{"formula": "Sc3Al2N5", "sg": "I-4m2", "case": "on the lattice of Sc3Ga2N5", "xc": "B3PW91", "calculated band gap E_g [eV]": 3.60}
{"formula": "Na2LiSbSe4", "sg": "#82", "xc": "GGA-PBEsol", "remark": "doubtful: it relaxed to a cell whose proportions differ from the given one's by over 8%; without LO-TO splitting", "highest phonon wavenumber at q = 0 (without LO–TO splitting) [cm⁻¹]": 382}
{"formula": "Sr2Bi2S7", "sg": "Imma", "case": "at 2 GPa", "xc": "HLE17", "remark": "doubtful", "average DOS within approximately ±0.4 eV of the Fermi level [states/eV per atom]": 0.245}
{"formula": "Co3Ru2Cu2", "sg": "#12", "xc": "MACE-MPA-0 (machine-learned potential)", "E_form [eV atom⁻¹]": 0.20}
{"formula": "Ni6NAsBi2", "sg": "Fm-3m", "xc": "PBEsol+DMFT", "max. long-lived d moment (PM state) [Bohr magnetons]": 0.044, "maximum equal-time d-shell moment [Bohr magnetons]": 0.995, "quasi-particle mass in units of the bare band mass": 1.371}
{"formula": "NaBe4As2P", "sg": "#12", "xc": "SevenNet-0 (machine-learned potential)", "remark": "without LO-TO splitting", "highest phonon wavenumber at q = 0 (without LO–TO splitting) [cm⁻¹]": 555}
{"formula": "Ag2AlF5", "sg": "Immm", "xc": "PET-MAD-S 1.6 (machine-learned potential)", "E_form [eV atom⁻¹]": -2.56}
{"formula": "LaCu5", "sg": "#216", "xc": "GGA-PBEsol", "remark": "without LO-TO splitting", "highest phonon wavenumber at q = 0 (without LO–TO splitting) [cm⁻¹]": 279}
{"formula": "Sr4MgZn3Ge4", "sg": "#44", "xc": "HSE06 hybrid DFT", "remark": "doubtful: it includes the strain energy of another functional's geometry", "E_form [eV atom⁻¹]": -0.54}
{"formula": "Co3CuInSb", "sg": "#156", "xc": "vdW-DF-cx", "E_form [eV atom⁻¹]": 0.19}
{"formula": "CaMgTi4O10", "sg": "#38", "case": "-0.5% uniaxial strain along [001]", "xc": "HSE06 hybrid DFT", "longest O bond length in the first coordination shell [Å]": 2.134}
{"formula": "Ta8Co2AlGa", "sg": "P422", "case": "-3% biaxial strain in the (001) plane", "xc": "r2SCAN meta-GGA", "average DOS within approximately ±0.4 eV of the Fermi level [states/eV per atom]": 0.708, "ΔE vs. the undeformed cell [meV per atom]": 41.93, "mean in-plane stress (negative in compression) [GPa]": -14.14}